With r²SCAN, we obtain for YAg2Zn5 (Immm) an electron occupation of the 4d subshell per yttrium atom of 2.5, a barycentre of the filled part of the Y 4d band referenced to the Fermi energy of -2.00 eV, an electron occupation of the 4d subshell per silver atom of 9.8, a barycentre of the filled part of the Ag 4d band referenced to the Fermi energy of -5.34 eV, an electron occupation of the 3d subshell per zinc atom of 10 and a barycentre of the filled part of the Zn 3d band referenced to the Fermi energy of -7.54 eV. With r²SCAN, we obtain for Ag4TeO5 (C2/c) a hole effective mass mh* at 10° from [001] of 4.6 m0, an effective mass of holes in the b direction of 5.7 m0 and a hole effective mass at 10° from the normal to the bc plane of 12 m0.